[DD-r2SCAN] alpha-quartz SiO2 [P3_221], Ge-S pair (Ge_{Si}–S_{O}), ground-state structure at each charge state q (remark: not checked against measurements): relaxation volume in charge state +1 with the Fermi level at the valence band maximum = 15.0 Å3, V_rel (q = +1, EF = CBM) = 35.6 Å3
[r2SCAN] c-In2O3, Mg-Ti pair (Mg_{In}–Ti_{In}), ground-state structure at each charge state q (remark: not checked against measurements): relaxation volume in charge state 0 = -12.5 Å3, biaxial strain coefficient of the defect formation energy ((001) plane, tensile positive), lowest value over all orientations, charge state 0 = 125 meV/%, maximum dE_f/dε over defect orientations for biaxial tensile strain in the (001) plane, charge state 0 = 143 meV/%, strain derivative of the defect formation energy for uniaxial stress along [110] (tensile strain positive), charge state 0, minimum over defect orientations = 39 meV/%, highest slope of formation energy vs. tensile strain among defect orientations, uniaxial stress along [110], charge 0 = 55 meV/%
[HSE06] wurtzite ZnO [P63mc], S on O's site next to a vacancy of Zn, in its lowest form at each charge (remark: not checked against measurements): relaxation volume in charge state -2 with the Fermi level at the valence band maximum = 7.9 Å3, V_rel (q = -2, EF = CBM) = 2.7 Å3, dE_f/dε_∥ ((001) biaxial strain, tension positive, charge state -2, EF = E_VBM) = -75 meV/%, strain derivative of the defect formation energy for uniaxial stress along [100] (tensile strain positive), charge state -2, EF at the VBM, minimum over defect orientations = -24 meV/%, maximum strain derivative of the defect formation energy over orientations, uniaxial tension along [100], charge state -2, Fermi level at the VBM = -20 meV/%
[DD-r2SCAN] α-Al2O3 [R-3c], vanadium atom occupying an Al lattice site, ground-state structure at each charge state q (remark: not checked against measurements): relaxation volume in charge state +1 with the Fermi level at the valence band maximum = 3.0 Å3, V_rel (q = +1, EF = CBM) = 11.1 Å3
[r2SCAN] TiSi2 [Cmcm], interstitial B, most stable site, B next to 3 Si and 2 Ti (remark: rough, from a coarse k-mesh): trace of the relaxation volume tensor = 12.1 Å3
[DD-r2SCAN] diamond cubic Si, Ga-Ni pair (Ga_{Si}–Ni_{i}), ground-state structure at each charge state q: relaxation volume in charge state -1 with the Fermi level at the valence band maximum = 6.2 Å3, V_rel (q = -1, EF = CBM) = 9.0 Å3, dE_f/dε_∥ ((001) biaxial strain, tension positive, charge state -1, EF = E_VBM) = -49 meV/%, strain derivative of the defect formation energy for uniaxial stress along [110] (tensile strain positive), charge state -1, EF at the VBM, minimum over defect orientations = -29 meV/%, maximum strain derivative of the defect formation energy over orientations, uniaxial tension along [110], charge state -1, Fermi level at the VBM = -17 meV/%
[HSE06] alpha-quartz GeO2 [P3_121], N-Y pair (N_{O}–Y_{Ge}), ground-state structure at each charge state q (remark: the pair may not be bound; energies and stresses disagree on it; not checked against measurements): relaxation volume in charge state -2 with the Fermi level at the valence band maximum = 11.3 Å3, V_rel (q = -2, EF = CBM) = -6.7 Å3
[r2SCAN] cubic GaP, Sb atom occupying a Ga lattice site, ground-state structure at each charge state q (remark: not checked against measurements): relaxation volume in charge state 0 = 18.3 Å3, slope of the defect formation energy versus biaxial strain in the (001) plane (tensile positive) for charge state 0 = -115 meV/%, strain coefficient of the formation energy for uniaxial stress along [110], tension positive, charge state q = 0 = -57 meV/%
[HSE06] BN [F-43m], Mg on B's site next to O on N's site, in its lowest form at each charge (remark: not checked against measurements): relaxation volume in charge state 0 = 9.4 Å3, slope of the defect formation energy versus biaxial strain in the (001) plane (tensile positive) for charge state 0 = -370 meV/%, strain derivative of the defect formation energy for uniaxial stress along [110] (tensile strain positive), charge state 0, minimum over defect orientations = -191 meV/%, highest slope of formation energy vs. tensile strain among defect orientations, uniaxial stress along [110], charge 0 = -183 meV/%
[HSE06] o-HfO2 [Pca2_1], Mg-Y pair (Mg_{Hf}–Y_{Hf}), ground-state structure at each charge state q (remark: the pair may not be bound; not checked against measurements): relaxation volume in charge state -3 with the Fermi level at the valence band maximum = 10.6 Å3, V_rel (q = -3, EF = CBM) = 6.4 Å3, dE_f/dε_∥ ((001) biaxial strain, tension positive, charge state -3, EF = E_VBM) = -177 meV/%, strain derivative of the defect formation energy under uniaxial tension along [100], charge state -3, Fermi level at the VBM = 4 meV/%
[HSE06] diamond-cubic Ge [Fd-3m], Bi-S pair (Bi_{Ge}–S_{Ge}), ground-state structure at each charge state q: relaxation volume in charge state -1 with the Fermi level at the valence band maximum = 14.9 Å3, V_rel (q = -1, EF = CBM) = 6.8 Å3, biaxial strain coefficient of the defect formation energy ((001) plane, tensile positive), lowest value over all orientations, charge state -1, Fermi energy at the valence-band edge = -137 meV/%, max. slope of formation energy vs. (001) biaxial tensile strain across orientational variants of the defect, q = -1, EF = VBM = 11 meV/%, strain derivative of the defect formation energy for uniaxial stress along [110] (tensile strain positive), charge state -1, EF at the VBM, minimum over defect orientations = -86 meV/%, maximum strain derivative of the defect formation energy over orientations, uniaxial tension along [110], charge state -1, Fermi level at the VBM = 24 meV/%
[HSEsol] tetragonal HfSiO4 [I4_1/amd], F-La pair (F_{O}–La_{Hf}), ground-state structure at each charge state q (remark: not checked against measurements): relaxation volume in charge state 0 = 16.8 Å3, slope of the defect formation energy versus biaxial strain in the (001) plane (tensile positive) for charge state 0 = -330 meV/%, strain derivative of the defect formation energy for uniaxial stress along [100] (tensile strain positive), charge state 0, minimum over defect orientations = -168 meV/%, highest slope of formation energy vs. tensile strain among defect orientations, uniaxial stress along [100], charge 0 = -143 meV/%
[r2SCAN] wurtzite AlN, Y-Zn pair (Y_{Al}–Zn_{Al}), ground-state structure at each charge state q (remark: not checked against measurements): relaxation volume in charge state -1 with the Fermi level at the valence band maximum = 16.3 Å3, V_rel (q = -1, EF = CBM) = 9.5 Å3, dE_f/dε_∥ ((001) biaxial strain, tension positive, charge state -1, EF = E_VBM) = -478 meV/%, strain derivative of the defect formation energy for uniaxial stress along [100] (tensile strain positive), charge state -1, EF at the VBM, minimum over defect orientations = -172 meV/%, maximum strain derivative of the defect formation energy over orientations, uniaxial tension along [100], charge state -1, Fermi level at the VBM = -166 meV/%
[HSE06] cubic Sc2O3 [Ia-3], Zn-vacancy pair (Zn_{Sc}–V_{Sc}), lowest-energy state along the hop path (remark: the pair may not be bound; a rival form or path lies close; not checked against measurements): relaxation volume in charge state -4 with the Fermi level at the valence band maximum = 13.0 Å3, V_rel (q = -4, EF = CBM) = 7.8 Å3
[r2SCAN] tetragonal IrO2 [P4_2/mnm], nitrogen trapped by the oxygen vacancy, N adjacent to 3 Ir and 1 O (remark: rough, from a coarse k-mesh): trace of the relaxation volume tensor = 0.0 Å3
[DD-r2SCAN] zinc-blende GaAs, Ga-H pair (Ga_{As}–H_{i}), ground-state structure at each charge state q (remark: the spin is unsure): relaxation volume in charge state +1 with the Fermi level at the valence band maximum = 14.6 Å3, V_rel (q = +1, EF = CBM) = 32.7 Å3, biaxial strain coefficient of the defect formation energy ((001) plane, tensile positive), lowest value over all orientations, charge state +1, Fermi energy at the valence-band edge = -84 meV/%, max. slope of formation energy vs. (001) biaxial tensile strain across orientational variants of the defect, q = +1, EF = VBM = -66 meV/%, strain derivative of the defect formation energy for uniaxial stress along [110] (tensile strain positive), charge state +1, EF at the VBM, minimum over defect orientations = -78 meV/%, maximum strain derivative of the defect formation energy over orientations, uniaxial tension along [110], charge state +1, Fermi level at the VBM = 13 meV/%